First-principles data

compound  space group  functional  result
Mg24In2Te13Se13  R3, rhombohedral  HSEsol  calculated band gap with spin-orbit coupling 1.52 eV; density 3.77 g/cm³; energy above competing phases 69 meV/atom
CuIn15WSi7O40  Pm, monoclinic  r2SCANh  calculated band gap with spin-orbit coupling 1.29 eV; density 5.08 g/cm³; energy above competing phases 97 meV/atom
Zn3Be12GeSe16  I-43m  r2SCANh  calculated band gap with spin-orbit coupling 1.81 eV; density 4.50 g/cm³; energy above competing phases 88 meV/atom
Sn3Ge(HPO3)4  P1, triclinic  HSE06  calculated band gap with spin-orbit coupling 4.40 eV
gadolinium titanium oxide Gd8Ti4O19  P-1, triclinic  HSE06  calculated band gap with spin-orbit coupling 2.02 eV
Mg6Be6PbSn11P24  C2  r2SCANh  calculated band gap with spin-orbit coupling 1.60 eV; density 3.82 g/cm³; energy above competing phases 46 meV/atom
K2LaTh5O11N  P-3m1  HSE06  calculated band gap with spin-orbit coupling 3.86 eV; density 7.92 g/cm³; energy above competing phases 46 meV/atom
Mg2ZnTe3O12  Pbcn  HSE06  calculated band gap with spin-orbit coupling 3.78 eV; density 5.56 g/cm³; energy above competing phases 30 meV/atom
CuZn23Mo7TcN32  P1, triclinic  r2SCANh  calculated band gap with spin-orbit coupling 1.63 eV; density 6.00 g/cm³; energy above competing phases 19 meV/atom
zinc beryllium tin telluride Zn23Be8SnTe32  P-42m, tetragonal  HSEsol  calculated band gap with spin-orbit coupling 1.43 eV; density 5.60 g/cm³; energy above competing phases 40 meV/atom
thallium magnesium zinc telluride TlMg3Zn8Te12  P1, triclinic  HSEsol  calculated band gap with spin-orbit coupling 0.79 eV; density 5.39 g/cm³; energy above competing phases 47 meV/atom
barium mercury platinum oxide Ba16HgPt7O24  Amm2, orthorhombic  HSE06  calculated band gap with spin-orbit coupling 1.39 eV; density 8.09 g/cm³; energy above competing phases 14 meV/atom
Rb2Na4MgSc4HfO12  Pmma, orthorhombic  HSE06  calculated band gap with spin-orbit coupling 5.31 eV; density 4.60 g/cm³; energy above competing phases 46 meV/atom
strontium bismuth telluride Sr5Bi2Te2  R3, rhombohedral  HSE06  calculated band gap with spin-orbit coupling 1.23 eV
RhSn12Ge2TaO32  Fmmm, orthorhombic  HSE06  calculated band gap with spin-orbit coupling 2.08 eV; density 7.07 g/cm³; energy above competing phases 36 meV/atom
Ag15Mg8GaSi8Se32  P-4  HSEsol  calculated band gap with spin-orbit coupling 0.96 eV; density 4.87 g/cm³; energy above competing phases 63 meV/atom